Computed values

Calculations on ordered YScAl0.5In0.5N3 (#5) with DFT-PBE yield an E_f of -1.24 eV per atom.
Calculations on a sheet of SbGaSe2Te (R3m) (1 layer) with PET-MAD-S 1.6 (machine-learned potential) (remark: doubtful: it includes the strain energy of another functional's geometry) yield an E_f of -0.31 eV per atom.
With DFT (r2SCAN), we obtain for K4ZnP2 (#166) (remark: doubtful: it includes the strain energy of another functional's geometry) an E_f of -0.53 eV per atom.
Calculations on ordered InAl0.5Ga0.5O3 (#146) with DFT-PBEsol yield an E_f of -2.07 eV per atom.
As measured, NaNO3 (R-3c) has a formation enthalpy of -111.82 kcal/mol, or -0.9698 eV/atom (soda niter). Calculations on nitratine (NaNO3) (R-3c) with DFT-PBE yield an E_f of -0.96 eV per atom.
Calculations on CoNiAlAs (Pmc21) with DFT (LDA) yield an E_f of -0.45 eV per atom.
With r2SCAN+D3(BJ), we obtain for a two-dimensional structure of BiSbSeTe2 (#160) (1 monolayer) (remark: doubtful: it includes the strain energy of another functional's geometry) an E_f of -0.18 eV per atom.
Calculations on FeNbSe4 (#8) with PBE+D3(BJ) yield an E_f of -0.57 eV per atom.
Experiment gives MgS (Fm-3m) a formation enthalpy of -346 kJ/mol, or -1.793 eV/atom (298.15 K). Calculations on rock-salt magnesium sulfide (#225) with DFT-PBEsol yield an E_f of -1.49 eV per atom.
With DFT-PBE, we obtain for HfZrTiWSi8 (#3) an E_f of -0.45 eV per atom.
Calculations on a two-dimensional structure of ordered Hf0.8Ti0.2S2 (#12) (1 monolayer) with PET-OMAD-S+D3(BJ) (machine-learned potential) yield an E_f of -1.51 eV per atom.
As measured, TaAl (phase not stated) has a formation enthalpy of -19.2 kcal/mol (298 K). With DFT-PBE, we obtain for TaAl (#123) (remark: doubtful: it includes the strain energy of another functional's geometry) an E_f of -0.22 eV per atom.
Calculations on a sheet of NiSe (P4/nmm) (1 layer) with DFT (LDA) (remark: doubtful: it includes the strain energy of another functional's geometry) yield an E_f of -0.05 eV per atom.
Calculations on ordered GaP0.4As0.6 (#8) with PBEsol+D3 (remark: doubtful: it includes the strain energy of another functional's geometry) yield an E_f of -0.34 eV per atom.
With PET-OMAD-S (machine-learned potential), we obtain for WHfS4 (#74) an E_f of -1.02 eV per atom.
Calculations on ordered Ta1.5Nb1.5P2N (#5) with PET-OMAD-S (machine-learned potential) yield an E_f of -0.90 eV per atom.